Computed values

formula & space group & method & average interband ε2 from 800 to 2500 nm & average 700–1350 nm optical absorption per particle volume for a small spherical nanoparticle in water [μm² per μm³] & average 400–700 nm optical absorption per particle volume for a small spherical nanoparticle in water [μm² per μm³] \\
\hline
Mg2Pd2Ga & Immm, #71 & DFT (r2SCAN) & 16.9 & 6.5 & 22.9 \\
HfCoSi & Pnma, #62 & DFT (r2SCAN) & 28.2 & 4.0 & 13.1 \\
Ti4SiN2 & Cmcm, #63 & DFT (r2SCAN) & 40.6 & 5.3 & 16.3 \\
Pd2Te & Pnma, #62 & DFT (r2SCAN) & 38.3 & 5.7 & 22.1 \\